Computed values

Task: estimate the HSE12s result for monoclinic Mn5B2 [#15] (under uniaxial strain of +3% in the [010] direction, other dimensions fixed) (remark: doubtful: the result may owe much to the strain of another method's geometry).
Answer: DOS near E_F (about ±0.4 eV) 0.317 states/eV per atom, spin polarization near E_F -27.03 % and maximum local spin moment 3.483 μ_B

Task: estimate the DFT-PBEsol result for trigonal Nb10Ge7 [#162].
Answer: DOS near E_F (about ±0.4 eV) 0.529 states/eV per atom, Voigt–Reuss–Hill shear modulus 100.3 GPa, Hill-averaged Young's modulus 255.9 GPa, elastic stiffness constant C11 346.2 GPa, elastic stiffness constant C12 123.4 GPa and elastic stiffness constant C13 108.8 GPa

Q: What does DFT-HSE06 give for monoclinic Ga4PdCo2Ir [#5]?
A: The DOS near E_F (about ±0.4 eV) is 0.251 states/eV per atom, the spin polarization near E_F is -4.09 % and the maximum local spin moment is 1.680 μ_B.

Task: estimate the PBEsol+SOC result for orthorhombic Bi2Np [#64].
Answer: DOS near E_F (about ±0.4 eV) 2.022 states/eV per atom, maximum local spin moment 3.389 μ_B and maximum on-site orbital magnetic moment (absolute value) 3.668 μ_B

Q: What does DFT-r2SCAN give for Fe5Co6Ga [Cmmm]?
A: The DOS near E_F (about ±0.4 eV) is 0.274 states/eV per atom, the spin polarization near E_F is 9.17 %, the Voigt–Reuss–Hill shear modulus is 118.6 GPa, the Hill-averaged Young's modulus is 297.6 GPa, the maximum local spin moment is 3.092 μ_B and the Hill-averaged Poisson ratio is 0.255.

Q: What does DFT-PBEsol give for rhombohedral HgMnTe2 [#166] (parallel spin configuration)?
A: The DOS near E_F (about ±0.4 eV) is 0.571 states/eV per atom, the spin polarization near E_F is -3.64 % and the maximum local spin moment is 3.144 μ_B.

Task: estimate the DFT-r2SCAN result for Hf2MnAu9 [P4/mmm].
Answer: DOS near E_F (about ±0.4 eV) 0.678 states/eV per atom, spin polarization near E_F -7.11 % and maximum local spin moment 4.563 μ_B

Q: What does rVV10 give for orthorhombic ReTiV2S8 [#25] (Pmm2 atomic arrangement with 57% mixed pairs)?
A: The DOS near E_F (about ±0.4 eV) is 0.289 states/eV per atom, the spin polarization near E_F is 33.96 % and the maximum local spin moment is 0.796 μ_B.

Q: What does DFT-HSE06 give for orthorhombic Cr3WV4N4 [#38] (cell parameters taken from Nb4WCr3N4)?
A: The DOS near E_F (about ±0.4 eV) is 0.423 states/eV per atom.

Task: estimate the DFT-r2SCAN result for hexagonal Cr3ZrHf2N6 [#189] (remark: doubtful: the average over energy may be far from the value at the Fermi level itself, and can even change the other way).
Answer: DOS near E_F (about ±0.4 eV) 0.638 states/eV per atom

Q: What does DFT-PBEsol give for rhombohedral Al4AgCo2 [#166] (FM spin arrangement)?
A: The DOS near E_F (about ±0.4 eV) is 0.589 states/eV per atom, the spin polarization near E_F is -20.83 % and the maximum local spin moment is 0.583 μ_B.

Q: What does mBEEF give for rhombohedral TaSeS [#160] (R3m atomic arrangement with 40% mixed pairs)?
A: The DOS near E_F (about ±0.4 eV) is 0.629 states/eV per atom.

Task: estimate the DFT-r2SCAN result for tetragonal Pt9Cr2Ti [#123].
Answer: DOS near E_F (about ±0.4 eV) 0.846 states/eV per atom, spin polarization near E_F 44.09 %, Voigt–Reuss–Hill shear modulus 101.7 GPa, Hill-averaged Young's modulus 268.0 GPa, elastic stiffness constant C11 353.8 GPa and elastic stiffness constant C12 192.7 GPa

Q: What does DFT-PBEsol give for orthorhombic IrZrSi [#62]?
A: The DOS near E_F (about ±0.4 eV) is 0.531 states/eV per atom, the Voigt–Reuss–Hill shear modulus is 119.2 GPa, the Hill-averaged Young's modulus is 302.6 GPa, the Hill-averaged Poisson ratio is 0.269, the isotropic aggregate V_P is 5.875 km s⁻¹ and the shear sound speed (polycrystalline) is 3.302 km s⁻¹.

Task: estimate the DFT-r2SCAN result for Ba2MnNbO6 [Fm-3m] (spins alternating (001) planes).
Answer: DOS near E_F (about ±0.4 eV) 0.073 states/eV per atom, maximum local spin moment 3.680 μ_B and total energy relative to the ferromagnetically initialized calculation -69.76 meV per Mn atom

Q: What does vdW-DF-C09 give for trigonal ordered SnS0.2SeTe0.8 [#156]?
A: The DOS near E_F (about ±0.4 eV) is 0.298 states/eV per atom.

Task: estimate the mTASK result for orthorhombic arsenic (As) [#74].
Answer: DOS near E_F (about ±0.4 eV) 0.075 states/eV per atom

Q: What does rSCAN give for hexagonal Al3CoHf2 [#194]?
A: The DOS near E_F (about ±0.4 eV) is 0.603 states/eV per atom, the spin polarization near E_F is 20.50 % and the maximum local spin moment is 1.113 μ_B.

Q: What does DFT-PBEsol give for rhombohedral Zn8Y3Ca [#160] (remark: doubtful: the average over energy may be far from the value at the Fermi level itself, and can even change the other way)?
A: The DOS near E_F (about ±0.4 eV) is 0.583 states/eV per atom.

Task: estimate the DFT-PBEsol result for cubic Fe9Se8 [#225] (remark: doubtful).
Answer: DOS near E_F (about ±0.4 eV) 0.891 states/eV per atom, spin polarization near E_F -50.92 % and maximum local spin moment 1.883 μ_B

Q: What does TASK give for rhombohedral ordered Y2SiSe0.5S0.5 [#160]?
A: The DOS near E_F (about ±0.4 eV) is 0.177 states/eV per atom.

Task: estimate the HISS result for orthorhombic TaSe5 [#63] (at 1.5 gigapascals).
Answer: DOS near E_F (about ±0.4 eV) 0.256 states/eV per atom

Task: estimate the DFT-PBEsol result for monoclinic Ag3Pd8 [#12] (cell parameters taken from Pd8Cu3).
Answer: DOS near E_F (about ±0.4 eV) 1.137 states/eV per atom

Task: estimate the GAM result for tetragonal PdRu3Sc4 [#141].
Answer: DOS near E_F (about ±0.4 eV) 0.680 states/eV per atom